First-principles data

α-Gd2S3 / r²SCAN / energy offset ΔE to the next same-spin valence band: 0.00 eV
Ca2In3Pt2 [C2/m] / r²SCAN / intraband plasma frequency: 4.32 eV / square root of the mean-square Fermi velocity: 6.94 ×10⁵ m/s / resistivity–mean free path product (ρλ): 19.7 ×10⁻¹⁶ Ω m² / plasma frequency along the direction where it is lowest: 3.50 eV / largest principal plasma frequency: 4.95 eV / resistivity–mean free path product along the best axis: 16.8 ×10⁻¹⁶ Ω m²
BeO6PbSi2 [C2/c] / HSE06 / computed band gap E_g: 4.86 eV
CsIn2NpI6 [R3] / r²SCAN+rVV10 / formation enthalpy: -1.07 eV per atom
CoNi2Pd [R3m] / r²SCAN / intraband plasma frequency: 6.39 eV / square root of the mean-square Fermi velocity: 4.30 ×10⁵ m/s / resistivity–mean free path product (ρλ): 6.42 ×10⁻¹⁶ Ω m² / plasma frequency along the direction where it is lowest: 5.14 eV / largest principal plasma frequency: 6.94 eV / resistivity–mean free path product along the best axis: 5.15 ×10⁻¹⁶ Ω m²
YTiN2 [R-3m] / r²SCAN / Re(ε) at 633 nm: -0.08 / imaginary dielectric function ε_2(633 nm): 2.8
Br6Cd2KRb [C2/c] / r²SCAN+rVV10 / number of 4p electrons per rubidium atom in filled states: 6.0 / normalized first moment of the occupied Rb 4p projected density of states about the VBM: -9.18 eV / number of 3p electrons per potassium atom in filled states: 6.0 / normalized first moment of the occupied K 3p projected density of states about the VBM: -11.83 eV / number of 4d electrons per cadmium atom in filled states: 10 / normalized first moment of the occupied Cd 4d projected density of states about the VBM: -7.06 eV
Cu2DyO4Tb [P-3m1] / r²SCAN shifted to the HSE06 gap / static index of refraction (electronic only): 2.06 / ion-clamped dielectric constant: 4.26 / refractive index at 589 nm: 2.15 / birefringence Δn at long wavelengths: 0.146 / 589 nm birefringence: 0.187 / Abbe number V_d: 16
La2O6PuRb2 [C2/m] / r²SCAN shifted to the HSE06 gap / static index of refraction (electronic only): 1.79 / ion-clamped dielectric constant: 3.21 / refractive index at 589 nm: 1.82 / birefringence Δn at long wavelengths: 0.134 / 589 nm birefringence: 0.146 / Abbe number V_d: 38
Co4Ge6Y [I-42m] / r²SCAN / absorptive part ε_2 of the interband dielectric function averaged from 800 to 2500 nm: 14
Mn2Rh3Ga [Cmmm] / r²SCAN / computed band gap E_g: 0.00 eV
NbSb3O8 [Pc] / r²SCAN shifted to the HSE06 gap / static index of refraction (electronic only): 2.23 / ion-clamped dielectric constant: 4.99 / refractive index at 589 nm: 2.32 / birefringence Δn at long wavelengths: 0.108 / 589 nm birefringence: 0.125 / Abbe number V_d: 18
Al2Ni9W [P4/mmm] / r²SCAN / volume per atom: 11.2 Å^3/atom
CTe5Ti4 [C2/m] / HSE06 / computed band gap E_g: 0.00 eV
CaCu3Zn2 [P6/mmm] / r²SCAN / interband contribution to ε_2 at 0.5 eV: 32 / interband contribution to ε_2 at 0.75 eV: 61 / interband contribution to ε_2 at 1 eV: 33 / interband contribution to ε_2 at 1.25 eV: 18 / interband contribution to ε_2 at 1.5 eV: 11 / interband contribution to ε_2 at 2 eV: 5.3
BaO6PdRh [P312] / r²SCAN / mean Bader charge on barium atoms: 1.71 e / mean Bader charge on palladium atoms: 1.57 e / mean Bader charge on rhodium atoms: 1.93 e / mean Bader charge on oxygen atoms: -0.87 e
Sc8CN3S3 [R-3m] / r²SCAN / CIELAB lightness: 57 / colour parameter a*: -7 / b* (CIELAB color): 1 / chroma C*: 7
TmNi4In [F-43m] / r²SCAN / stiffness coefficient c11: 221 GPa / stiffness coefficient c12: 121 GPa / stiffness coefficient c44: 74.2 GPa
RhY2 [C2/m] / r²SCAN / V_zz at the Rh nucleus: 5.44 ×10²¹ V/m² / η of the EFG at Rh: 0.51
C10H18Cu3N4O16P4 [P-1] / r²SCAN+rVV10 / computed min. direct gap: 1.81 eV
AgBaFPo [P4/nmm] / r²SCAN+rVV10 / volume per atom: 25.6 Å^3/atom
Chevrel phase InMo6Se8 [R-3] / r²SCAN / In 5s projected DOS at the Fermi level (states/eV per In atom): 0.21 / In 5p projected DOS at the Fermi level (states/eV per In atom): 0.17 / Mo 4d projected DOS at the Fermi level (states/eV per Mo atom): 0.92 / Se 4p projected DOS at the Fermi level (states/eV per Se atom): 0.39
Gd6NpO12 [R-3] / r²SCAN+U / d_NN(Np–O): 2.08 Å / d_NN(Gd–O): 2.25 Å
Ba2NiS5Zr [Cmc2_1] / r²SCAN / T_N: 51 K / T_ord (mean field): 191 K / Curie–Weiss temperature: -163 K / total magnon bandwidth W_mag: 57 meV / spin-wave velocity along the fastest direction: 33 km s⁻¹ / slowest spin-wave velocity v_sw: 1.9 km s⁻¹